First-principles data

[HSE06] wurtzite gallium(III) nitride, Mo in an interstitial position, lowest-energy structure on the migration pathway (remark: a rival form or path lies close; not checked against measurements): relaxation volume at charge +2, Fermi level at the top of the valence band = 17.7 Å³, V_rel (q = +2, E_F = CBM) = 29.9 Å³
[RPBE//r²SCAN+rVV10] CaF₂ bulk (Fm-3m), etch reaction CaF2(s) + 2 pyridine(g) → CaF2(py)2(g) (py = pyridine) (remark: only r2SCAN+rVV10 has a lab check's verdict): overall reaction energy per atom removed = 1.73 eV